| Compound | Case | Functional | Remark | Result |
|---|---|---|---|---|
| isolated neutral As–Xe diatomic system | lowest electronic state identified | scalar-relativistic r2SCAN | - | E(HOMO) at a distance of 2.2 Å -3.95 eV; E(HOMO) at a distance of 2.4 Å -4.02 eV; E(HOMO) at a distance of 2.6 Å -4.04 eV; E(HOMO) at a distance of 2.8 Å -4.65 eV; E(HOMO) at a distance of 3 Å -5.15 eV; E(HOMO) at a distance of 3.25 Å -5.60 eV |
| polar o-HfO2 co-doped on the cation sublattice with Ga (12.5%) and Ta (12.5%) | stress-free, Hf24Ga4Ta4O64 SQS supercell, one configuration | PBEsol | - | εr^S (static, mean) 25.0; static dielectric constant along the long a axis at fixed strain 20.5; strain-clamped static dielectric constant εbb 28.1; κ along the polar axis c (static, fixed strain) 26.4 |
| amorphous multicomponent oxide with In, Ga and Zn cations in a mole ratio of 3:1:1 | O atom (neighbours In at 2.01 Å (which has 5 O), In at 2.06 Å (5 O), In at 2.08 Å (6 O); 2.86 Å from the defect) at an O vacancy holding one H (charge +1; as H on metal; the missing O was bonded to 3 In; nearest metals In at 2.0 Å, In at 2.1 Å, In at 2.2 Å, In at 3.2 Å and Ga at 3.6 Å) | r2SCAN ΔSCF | not checked against measurements; a learned potential made the glass; without the cell's charged background, about 0.2 eV higher per unit of positive charge | O 1s core-level shift (CLS) from the mean O binding energy in the pristine film -0.34 eV |
| tetragonal (P42/nmc) phase of ZrO2 doped with Sr on 3.12% of cation sites, with 1.56% of the O sites vacant for charge compensation | epitaxially strained to the (111) plane of the polar phase at +2% biaxial strain, in its own lowest-energy orientation, single Zr31SrO63 SQS | r2SCAN+rVV10 | not checked against measurements; the tetragonal cell is distorted, and is tetragonal only on average | mean optical dielectric constant 5.00 |
| gas-phase reaction SeH(NEtMe) → SeH(NHMe) + C2H4 | - | r2SCAN-D4//PBE0-D3(BJ) | not checked against measurements | enthalpy change of the reaction at 298 K 90.8 kJ/mol |
| amorphous SiO2 with a surface OH concentration of 4.1 × 10¹⁴ cm⁻² | etch step (*O)2SiF2 + CH2F2(g) → (*O)SiF3 + *OCH2F (CH2F2 breaking the Si-O back bond; once the site has reacted with 1 HF), Si site with initial bond lengths Si-F 1.57, 1.58 Å and Si-O 1.60, 1.61 Å, breaking the 1.61 Å bond, 1.45 nm² cell | r2SCAN+rVV10 | this method missed its lab check on barriers; one patch of a glass that a learned potential made; one site of one small amorphous model; the surface is metastable, as it has a lower form | E(TS) − E(adsorbed reactants) 2.30 eV; ΔE‡ measured from the separated reactants 1.82 eV; reverse activation energy 2.28 eV |
| abstraction RuCl4(g) + H(g) → RuCl3(g) + HCl(g) | - | ωB97M-V//ωB97X-D3(BJ) | this method missed its lab check on activation energies; a ground state's spin is unsure; a far lower saddle may exist | quartet-path enthalpy barrier at 298 K measured from the separated reactants -151.4 kJ/mol |
| the gas-phase dissociation AsMe → As + CH3 | - | r2SCAN-D4//ωB97X-D3(BJ) | not checked against measurements | BDE at 0 K 2.33 eV |